Calculated properties

We ran GGA-PBE on the CuNiCo(110) surface (I4mm, tetragonal) (5.3 Å thick film) and found that its surface energy γ is 2.1 J/m^2.

When the ZnCuNi2(110) surface (Fm-3m, cubic) (6.0 Å thick film) is calculated with PET-OMat-S (machine-learned potential), the surface energy γ is 1.7 J/m^2.

When the zinc-blende InP(110) surface (8.4 Å thick film) is calculated with revPBE (remark: doubtful: it includes the strain energy of another functional's geometry), the surface energy γ is 0.5 J/m^2. Measurements on it find a surface energy of 0.86 J/m² ((110) face, fracture surface energy).

We ran GGA-PBE on the (001) surface of PtGa (P213) (9.9 Å film) and found that its surface energy γ is 1.0 J/m^2.